Q: What does r2SCAN + Kubo-Greenwood on PBEsol geometries give for platinum atoms randomly occupying molybdenum lattice sites in Mo (Im-3m, cubic) (c = 3.0/100 per lattice site, no phonons, direction-averaged)?
A: The residual resistivity is 19.3 μΩ cm and the residual resistivity per defect concentration is 6.4 μΩ cm per % of sites.